We ran a mean-field microkinetic model on optB88-vdW//rev-vdW-DF2 (worse than guessing on published processes) on the PtCl2(CO)2/SiH3Cl thermal ALD process for PtSi on Si-terminated PtSi(011) (b < a < c) (doses: 10 Pa for 2 s then 100 Pa for 10 s, with 5 s purges) (remark: this model missed its lab check; growth from the precursor alone may be false; the model has no sink for the precursor's carbon, so any that stays limits growth; some by-products' volatility is assumed; saturation is unsure, as dense layers rebuild the surface; no growth of PtSi, with solid SiC favoured; that may be false, as this functional puts deposition too far uphill) and found that its net growth per cycle (GPC) of Pt at 200 °C is 0.068 atoms/nm² and its net growth per cycle (GPC) of Si at 200 °C is 0.068 atoms/nm².